{"compound": "amorphous-phase As₂Se₃", "system": "reaction As-As + HCl → As-Cl + H-As of one molecule with one As-As bond, at one typical 2.48 Å bond, attacked As bonded to 2 Se and 1 As, leaving As bonded to 2 Se and 1 As at 97° and 102° to the bond", "method": "r2SCAN on r2SCAN+rVV10 geometries", "remark": "the same calculation in r2SCAN+rVV10 missed its lab check on reaction energies; a learned potential made the glass; the attacked bond doesn't fully break", "reaction energy ΔE referenced to the isolated molecule and the bare glass, negative if favorable [eV]": 0.65}
{"compound": "amorphous-phase GeSe", "system": "reaction Ge-Ge + NH3 → Ge-NH2 + H-Ge of one molecule with one Ge-Ge bond, at one 2.5 Å bond picked for a low transition state, with the attacked Ge bonded to 4 Ge, and the leaving Ge to 3 Se and 1 Ge at angles of 92°, 93° and 148° to the bond", "method": "PBE0-D3(BJ) on r2SCAN+rVV10 geometries", "remark": "the same calculation in r2SCAN+rVV10 missed its lab check on reaction energies; a learned potential made the glass; other bonds change too", "reaction energy ΔE referenced to the isolated molecule and the bare glass, negative if favorable [eV]": 0.51}
{"compound": "decomposition of *CCHCHCHC to *CHCHCHC and *C on N-modified Ir(111) (N adatom coverage 3.9 nm⁻²)", "system": "in-plane cell area 1.03 nm²", "method": "optB88-vdW//rev-vdW-DF2", "remark": "not checked against measurements", "reaction energy for separately adsorbed reactants and products [eV]": 1.37}
{"compound": "Cl/Ge(100)-(2×1) with Cl-Ge-Ge-Cl dimers", "system": "etch step (*Ge)GeCl3 + HF(g) → *GeH + GeCl3F(g) (HF breaking the last Ge-Ge back bond; once the site has reacted with 2 Cl2), simulation cell of 1.28 nm²", "method": "rev-vdW-DF2//r2SCAN+rVV10", "remark": "not checked against measurements; includes the strain of a crowded layer; may include the relief of strain in an etched pit", "overall reaction energy (isolated reactants to isolated products) [eV]": -1.02}
{"compound": "mono-F-terminated Si(111), one F per top-layer Si", "system": "etch step (*Si)3SiF + Br(g) → (*Si)2SiBrF + *Si• (Br• breaking the Si-Si back bond), surface area of 1.15 nm² per cell", "method": "RPBE//r2SCAN+rVV10", "remark": "not checked against measurements; its electronic state is in doubt; without the halogen atom's spin-orbit coupling", "energy of the product relative to the separated reactants [eV]": -0.49}
{"compound": "formation of CH₃* and SiI* from SiICH₃* on (021)-oriented C49-TiSi₂ with silicon termination (axis convention a < c < b)", "method": "r2SCAN+rVV10//rev-vdW-DF2", "remark": "not checked against measurements", "reaction energy for separately adsorbed reactants and products [eV]": -0.50}
{"compound": "reaction Al(N(CH3)2)2(Me-amd)* → Al(N(CH3)2)(Me-amd)* + N(CH3)2* on Al-terminated NiAl(100)", "system": "Me-amd: N,N'-dimethylacetamidinate", "method": "optB88-vdW//rev-vdW-DF2", "remark": "this method puts whole depositions too far uphill", "reaction energy for separately adsorbed reactants and products [eV]": -0.12}
{"compound": "reaction SiI* + H* → HI* + Si* on Si-terminated NiSi2(111) precovered with 15.6 Si per nm²", "system": "in-plane cell area 1.15 nm²", "method": "RPBE//rev-vdW-DF2", "remark": "not checked against measurements; the surface itself rearranges; an adsorbed state may be short-lived", "reaction energy for separately adsorbed reactants and products [eV]": 1.28}
{"compound": "ligand detachment step Pt(CH₃C(O)CHC(CH₂)O)(CH3COCHCOCH3)* → Pt(CH3COCHCOCH3)* + CH₃C(O)CHC(CH₂)O* on Pt(111)", "system": "acac: acetylacetonate", "method": "rev-vdW-DF2", "remark": "this method puts whole depositions too far uphill", "reaction energy for separately adsorbed reactants and products [eV]": 0.57}
{"compound": "CH₃OH* → CH₃O* + H* on Cp-precovered Mo(321) (2.4 Cp/nm²)", "system": "in-plane cell area 1.67 nm²", "method": "rev-vdW-DF2", "remark": "not checked against measurements; the layer has a lower arrangement that the search missed", "reaction energy for separately adsorbed reactants and products [eV]": -1.69}
{"compound": "otherwise clean InN(10-10)", "system": "reaction GaCl2* + H* → GaCl* + HCl(g) (elimination from an adsorbed fragment; the group's Cl leaves with the other site's H) at two bonded surface atoms (In-H and N-GaCl2), 1.61 nm² cell", "method": "RPBE//r2SCAN+rVV10", "remark": "not checked against measurements; the surface rearranged as it relaxed", "reaction energy ΔEr to the isolated products [eV]": 0.78}
{"compound": "Si₃H₈* ⟶ SiH₃SiHSiH₃* + H* on a 5.1 nm⁻² F-precovered, Si-terminated PtSi(011) surface (b < a < c)", "system": "in-plane cell area 1.58 nm²", "method": "optB88-vdW//rev-vdW-DF2", "remark": "not checked against measurements; it may split as it lands", "reaction energy for separately adsorbed reactants and products [eV]": 0.09}